Computed values

DFT-PBEsol run on (101)-oriented alpha-cristobalite SiO2 with 4.9 Q3 Si-OH surface sites per nm², band of the O-H stretch of weakly hydrogen-bonded OH bonded to Si (the lower in wavenumber of 2 such; one mode per cell) at the reacting site after the step O-SiMe3* + ZnEt2 → O-ZnEt* + SiMe3Et (earlier: SiMe3(NMe2) binds at O-H and loses NMe2 as HNMe2), in-plane cell area of 1.6 nm² (remark: not checked against measurements; the product may have lower forms) finished: IR band intensity per simulation cell (electric field along the surface normal) = 0.1 km/mol